DFT results

At the r2SCAN+U+rVV10 level, VO(H2PO2)2·H2O [No. 15] shows a mean electron effective mass of 14.00 m_e.
According to DFT-r2SCAN, Ba2AuF6 [No. 64] has a mean electron effective mass of 3.60 m_e.
At the DFT-r2SCAN level, MgZrNi2Sb2 [No. 122] shows a mean electron effective mass of 0.75 m_e.
At the r2SCAN+rVV10 level, Ca6Sb3P [P21/c] shows a mean electron effective mass of 0.98 m_e.
According to r2SCAN+U, Co3Sn(PO4)4 [No. 6] has a mean electron effective mass of 26.00 m_e.
At the r2SCAN+rVV10 level, C10H12MoO2S4 [No. 2] shows a mean electron effective mass of 5.30 m_e.
At the r2SCAN+U level, Rb2FeCl2F2 [No. 12] shows a mean electron effective mass of 0.94 m_e.
According to DFT-r2SCAN, Li2Sr2Al(PO4)3 [No. 14] has a mean electron effective mass of 0.56 m_e.